First-principles data

Au on Si's site with added H near the interface of Si4O5N2 on Si(001), 3.4 Å into the Si from interface 1; DFT (r2SCAN) (remark: one site in one model; shallow levels aren't counted); charge state of lowest formation energy with E_F at the silicon valence band edge 0.00 e; q(E_F = E_C), Si -1 e